Task: estimate the HSE06 (partly with r²SCAN force constants) + T-matrix and Boltzmann transport result for Fe on Ga's site in β-Ga2O3 in C2/m (octahedral Ga site, neutral, 5 unpaired electrons, 1e20 defects/cm³) (remark: the same calculation in r2SCAN missed its lab check; leaves out scattering by the defect's spin or reorientation; the change in the bonds probably reaches beyond the atoms calculated; the longest shear waves are probably too slow).
Answer: mean phonon-defect scattering rate (1 THz) 0.013 ns⁻¹

Task: estimate the PBEsol (partly with r²SCAN force constants) + T-matrix and Boltzmann transport result for Zn on Si's site in 4H-SiC in P63mc (4H polytype, hexagonal (h) Si site, charge -2, no free-carrier scattering, 1e20 defects/cm³) (remark: the same calculation in r2SCAN missed its lab check on dopants that give free carriers; the defect's scattering is probably a little low; from a small supercell, whose images affect the defect strongly).
Answer: mean phonon-defect scattering rate (2 THz) 0.27 ns⁻¹, mean phonon-defect scattering rate (3 THz) 2.4 ns⁻¹, mean phonon-defect scattering rate (4 THz) 23 ns⁻¹, mean phonon-defect scattering rate (6 THz) 180 ns⁻¹, mean phonon-defect scattering rate (8 THz) 78 ns⁻¹ and mean phonon-defect scattering rate (12 THz) 89 ns⁻¹

Task: estimate the PBEsol (partly with r²SCAN force constants) + T-matrix and Boltzmann transport result for interstitial H in C in Fd-3m (charge -1, no free-carrier scattering, 1e20 defects/cm³) (remark: the same calculation in r2SCAN missed its lab check on dopants that give free carriers; from a small supercell, whose images affect the defect strongly).
Answer: mean phonon-defect scattering rate (4 THz) 0.16 ns⁻¹, mean phonon-defect scattering rate (6 THz) 0.86 ns⁻¹, mean phonon-defect scattering rate (8 THz) 3.2 ns⁻¹, mean phonon-defect scattering rate (12 THz) 25 ns⁻¹, mean phonon-defect scattering rate (16 THz) 90 ns⁻¹ and mean phonon-defect scattering rate (24 THz) 51 ns⁻¹